Sc3InN4 (space group P21/m) by PET-OMat-S+D3(BJ) (machine-learned potential) -> E_f -1.55 eV per atom
WMo2 (space group P-3m1) by MS2 (remark: doubtful: it includes the strain energy of another functional's geometry) -> E_f 0.00 eV per atom
tetragonal HfZrSe₄ (space group I4₁/a, No. 88) by SevenNet-0+D3(BJ) (machine-learned potential) -> E_f -1.21 eV per atom
monoclinic Pb₂ZrHfO₆ (space group Cm, No. 8) by vdW-DF2 -> E_f -2.87 eV per atom
Sc3AlN4 (space group Cmmm) by MACE-MPA-0+D3(BJ) (machine-learned potential) -> E_f -1.87 eV per atom
NbIrCoNi (space group Pmmm) by PBE -> E_f -0.37 eV per atom
Sn3N4 (space group I-43d) by PET-OMAD-S (machine-learned potential) -> E_f 0.20 eV per atom
TaSi (space group Pnma) by PET-OMAD-S (machine-learned potential) -> E_f -0.53 eV per atom